formula, symmetry, theory, bulk elastic modulus [GPa]
ordered Mg0.25Cd0.5Hg0.25S0.25Se0.75, Pm, LDA, 62
RbNaGe2H6, Pm, PBEsol, 9
Sr3GeO, Imma, MACE-MPA-0 (machine-learned potential), 48
AlCrMnB2, C2/m, HSE06, 262
Fe2CoPb, F-43m, BEEF-vdW, 119
Zn2LaBaSr8, I4/mmm, PBEsol, 16
PbTlTeCl, R3m, PET-OMAD-S (machine-learned potential), 28
AgCu8, I4/mmm, PBEsol, 160
MoZn3N4, I-42m, HISS, 170
Ca3S2BrCl, Cm, r²SCAN, 33
NiPtPdSi3, R3m, PET-OMat-S (machine-learned potential), 135
Ru5Cu, P-62m, PBEsol, 315
Sc2TiRh3, P4/mmm, PBEsol, 162
SnMgPAs, I2_12_12_1, PET-MAD-S 1.6 (machine-learned potential), 55
LiCsTe, P4/nmm, MACE-MPA-0 (machine-learned potential), 16
Ga2Zn2Mg2Sr, R-3m, PET-OMat-S (machine-learned potential), 44
In2AgLa, R3m, PBEsol, 64
HfNbMo2C4, Pmm2, PBEsol, 319
AuZr2Mg, P4mm, PET-MAD-S 1.6 (machine-learned potential), 76
Ca2BN2Cl, R-3m, PBEsol, 60
barium aluminum tantalate (Ba2AlTaO6), Fm-3m, MACE-MPA-0+D3(BJ) (machine-learned potential), 170
Zr2CuAs3, P-4m2, HSE06, 120
ordered Ta0.5Nb0.5W0.5Mo0.5, F-43m, r²SCAN, 242
GaInLu, P-6m2, PBEsol, 74
Ba2SrNAs, P4/mmm, optPBE-vdW, 42
CrV3, Fm-3m, PBEsol, 218
stannite Cu2CdSnSe4, I-42m, PBEsol, 62
KRbO, F-43m, PBEsol, 29
Zn2BC2, I4/mmm, PET-OMat-S (machine-learned potential), 129
BaAs2, C2/c, PBEsol, 47
ordered Ti0.5Hf0.5Ga3, P4/mmm, PET-OMat-S (machine-learned potential), 88
Au4PdCa, F-43m, PBEsol, 127